Computed values

formula	system	method	remark	⁷¹Ga QCC (C_Q) [MHz]	electric field gradient asymmetry parameter
a-InGaZnO4 at a low density of 4.75 g/cm³	Ga atom (bonded to 4 O; 3.63 Å from the defect) at an O vacancy (charge +2; the missing O was bonded to 2 In and 1 Ga; nearest metals Ga at 1.7 Å, In at 2.5 Å, In at 2.7 Å, Zn at 3.1 Å and In at 3.4 Å)	r2SCAN	such values missed their lab check; a learned potential made the glass	-28.2	0.23